Calculated properties

Crystal  Symmetry  System  Method  Remark  Result
SbLaO3  R3m  -  HSE  -  ΔEf -2.41 eV atom⁻¹
Pd2Ta3HfSb6  Fmm2  -  PET-MAD-S 1.6 (machine-learned potential)  -  transverse acoustic velocity vT in polycrystalline form 2.249 km/s; ΘD (elastic) 271.9 K
SnCoSi  F-43m  -  GGA-PBEsol  -  ΘD (elastic) 319.6 K
ScNb2Mo  Immm  -  vdW-DF3-opt1  -  theoretical bandgap energy 0.00 eV
MoTiGe2Si2  Amm2  under uniaxial strain of -2% in the [001] direction  CHGNet 0.3.0 (machine-learned potential)  -  energy relative to the unstrained structure 2.229 meV atom⁻¹; σ (uniaxial, tension positive) -2.181 GPa
Sn2AuNi2  P3m1  3 GPa  WC  without LO-TO splitting  highest Γ-point phonon frequency 263 1/cm
Be2Hf  P6/mmm  -  PET-OMat-S (machine-learned potential)  -  lowest q = 0 optical phonon frequency ν_opt (minus sign if imaginary) 352.1 1/cm
SrBaSe2O6  R-3  -  r²SCAN+D4  -  reciprocal of the direction-averaged inverse hole effective mass 2.177 m0